According to GGA-PBEsol, Cr3WSb8 in P422, tetragonal (-2.4% biaxial strain parallel to (110)) has a magnetic moment of 0.53 μB/atom. At the PBEsol+D3(BJ) level, InGa2N3 in P3m1, trigonal (+2.4% biaxial strain parallel to (0001)) shows an energy relative to the unstrained cell of 14.43 meV/atom and a mean in-plane stress, positive in tension of 7.388 GPa. According to GGA-PBEsol, dolomite-type BaB2SnO6 (remark: without LO-TO splitting) has a highest zone-center phonon of 1222 cm-1. At the TM level, Al2NP in Cm, monoclinic (-2% uniaxial strain parallel to [100]) shows an energy relative to the unstrained cell of 3.929 meV/atom and a uniaxial stress, positive in tension of -4.257 GPa.